Calculated properties

When the (100) surface of SrNi4Sn2 in I4/mcm (no spin) is calculated with PBEsol, the surface energy σ is 1.20 J/m^2.

When TlBa8Cr7F40 in P1 is calculated with r2SCAN+U, the calculated energy gap is 2.85 eV.

We ran a hydrogen-like model (on r2SCAN+rVV10's band mass) on Cl_{Se} in tetragonal Ga2InAg3Se6 in I-4, tetragonal (remark: a hydrogen-like estimate) and found that its depth of the donor charge transition level from the CBM is 0.01 eV and its depth of the deepest CTL from the closest band edge is 0.01 eV.

We ran the study of adsorption in HSE06 (starting from r2SCAN's structures) on an orthorhombic ordered Sn0.25Ge0.75O2(011) slab in Immm, orthorhombic and found that its hydrogen adsorption energy calculated with the HSE06 hybrid functional is 0.12 eV.

When TaS3 (phase not stated) is measured, the density is 5.959 g/cm³ (x-ray). When monoclinic tantalum trisulfide in C2/m, monoclinic is calculated with r2SCAN+rVV10, the density ρ is 5.86 g/cm^3, the energy relative to the most stable decomposition products is -56 meV per atom, the E_coh per atom is 5.36 eV per atom and the N(EF) is 0.10 per eV per atom.

We ran G0W0 with the Wannier-Mott model (from r2SCAN) on orthorhombic MoYB4 in Pbam, orthorhombic (remark: with the binding by the Wannier-Mott model) and found that its energy of the lowest-lying direct excitonic state at the G₀W₀+BSE level is 0.50 eV.

When orthorhombic Ga5Ir3Ac2 in Ibam, orthorhombic is calculated with r2SCAN, the shear elastic modulus is 51 GPa and the E is 134 GPa.

We ran r2SCAN on Ti7Ta8PtC16 in P-1 and found that its density ρ is 10.51 g/cm^3, its energy relative to the most stable decomposition products is 148 meV per atom, its E_coh per atom is 7.71 eV per atom and its N(EF) is 0.31 per eV per atom.

When ZrPtSi in Pnma is calculated with r2SCAN, the calculated energy gap is 0.00 eV.

We ran r2SCAN+rVV10 on tetragonal Ti2Ge in I4/mmm, tetragonal and found that its formation energy is -0.67 eV per atom.

When a monoclinic Ni8Si2P(40-1) slab in C2/m, monoclinic is calculated with RPBE (remark: on (40−1), next to Ni and Si), the dissociation barrier of adsorbed N2 (RPBE) is 3.26 eV, the DFT-RPBE N2 dissociation barrier starting from the gas-phase molecule is 2.50 eV, the final-state energy EFS for N2 dissociation (adjacent fragments, RPBE) is 0.61 eV and the RPBE transition-state energy for N2 dissociation is 2.497 eV.

We ran r2SCAN+rVV10 on Ca2Pd3Cu in R-3m and found that its shear elastic modulus is 42 GPa and its E is 110 GPa.

When orthorhombic NiSc2Si in Amm2, orthorhombic is calculated with r2SCAN, the density ρ is 4.20 g/cm^3, the energy relative to the most stable decomposition products is 55 meV per atom, the E_coh per atom is 5.03 eV per atom and the N(EF) is 0.52 per eV per atom.

When Va_{O}^× in monoclinic vanadyl arsenate in P21/c, monoclinic is calculated with r2SCAN, the vacancy-induced change in total magnetic moment is 0.00 Bohr magnetons.

When a tetragonal GaMg2LiS4(110) slab in I-42m, tetragonal is calculated with r2SCAN+rVV10, the semilocal ionization energy is 6.78 eV and the electron affinity Eea calculated with a semilocal XC functional is 2.94 eV.

We ran r2SCAN+rVV10 on tetragonal ordered Mg0.5Cd0.5Te in I-42d, tetragonal and found that its net magnetic moment μ is 0.00 μB per atom.

When Si2Se in Cmcm is calculated with r2SCAN+D4, the calculated minimum direct energy gap is 0.08 eV.

We ran r2SCAN on the (10-14) surface of GdZnGe in P63/mmc and found that its E_vac − EF is 3.85 eV.

When monoclinic TiSc8Si7O28 in Cm, monoclinic (without spin polarization) is calculated with r2SCAN0, the density ρ is 3.44 g/cm^3.

We ran r2SCAN+U on monoclinic VNbO4 in P21/c, monoclinic and found that its shear elastic modulus is 102 GPa and its E is 264 GPa.

We ran RPBE on a tetragonal Pt4RbGe4(100) slab in I4/m, tetragonal and found that its carbon adsorption energy calculated with the RPBE functional is 3.437 eV, its E_ads of CH3 (RPBE) is 0.51 eV and its ΔE_C* − ΔE_CH3* from RPBE is 2.93 eV.

We ran r2SCAN on triclinic RbTl3I6O18 in P-1, triclinic and found that its energy of the self-trapped hole level above the valence band maximum is 1.89 eV and its EST(h⁺) is 0.747 eV.

We ran r2SCAN+rVV10 on the (110) surface of zinc-blende AlP in F-43m and found that its semilocal ionization energy is 5.95 eV and its electron affinity Eea calculated with a semilocal XC functional is 4.09 eV.

When a rhombohedral AlScCO(01-12) slab in R-3m, rhombohedral is calculated with r2SCAN, the adsorption energy of intact H2 (r²SCAN) is -0.14 eV.